Simulation summary

Compound & Symmetry & System & measured & Functional & Remark & net magnetic moment μ [Bohr magnetons per atom] \\
\hline
Pd$_{3}$Ni & - & (0001) slab, approximately 9 Å thick, with Pt on the outermost Pd sites & - & SOGGA & - & 0.5 \\
(1 0 0) SrMnNiAs$_{2}$ surface & #119 & d$_{slab}$ = 4.0 Å & - & PBEsol & - & 0.6 \\
Ti5MoMn6 & - & (001) film, about 12 Å thick ({110} on the underlying cubic axes) & - & AM05 & - & 0.3 \\
(0 1 0) CrPd$_{2}$Au$_{6}$ surface & #12 & d$_{slab}$ = 4.0 Å & - & r²SCAN & not the ground state & 0.5 \\
(1 1 0) Co$_{2}$ZnGe surface & #123 & d$_{slab}$ = 4.0 Å & - & HSE06 & - & 0.9 \\
(11$\bar{2}$0) Ni$_{3}$Cu surface & #166 & d$_{slab}$ = 7.4 Å & - & HSE06 & - & 0.6 \\
CuB2C8N8 & C2/m & sheet, 1 layer & - & PBEsol+D3 & - & 0.1 \\
Sc$_{2}$Mn$_{2}$CSi$_{2}$ & #139 & - & - & HSE06 & - & 1.1 \\
(0 1 0) CoPt$_{2}$Ni$_{3}$ surface & #8 & d$_{slab}$ = 7.9 Å & - & HSE06 & - & 1.0 \\
(11$\bar{2}$0) UHg$_{2}$ surface & #191 & d$_{slab}$ = 7.6 Å & - & PBEsol & - & 1.1 \\
Co$_{3}$Ni$_{2}$ & #166 & - & Co0.6Ni0.4 (alloy, Fm-3m): saturation moment per atom = 1.33 μB & LDA & - & 1.2 \\
(0 1 0) Mn$_{2}$Al$_{3}$Si$_{2}$ surface & #8 & d$_{slab}$ = 6.0 Å & - & PBEsol & - & 0.3 \\
(1 0 0) CsK$_{2}$OsO$_{4}$ surface & #119 & d$_{slab}$ = 12.8 Å & - & PBEsol & - & 0.1 \\
(1 0 0) TlCuBiCl$_{6}$ surface & #5 & d$_{slab}$ = 13.8 Å & - & GAM & - & 0.1 \\
(1 0 1) Fe$_{5}$Co$_{3}$Pt$_{2}$ surface & #123 & d$_{slab}$ = 10.8 Å & - & HSE06 & - & 2.2 \\
BaMoF6 & R-3 & (11-20) surface, 15.9 Å film & - & HSE06 & - & 0.2 \\